Calculated properties

With r²SCAN, we obtain for CaY3Co (Pm-3m) an unscreened free-electron (Drude) plasma energy of 2.38 eV, a lowest-energy plasmon of 10.83 eV, a quasi-static Q_LSPR (−ε1/ε2) at 633 nm of 0.23, a solar absorptance of an opaque sample of 44 %, a light transmittance τv of a 10 nm layer of 30 % and an avg. Im ε_inter for λ from 800 to 2500 nm of 27.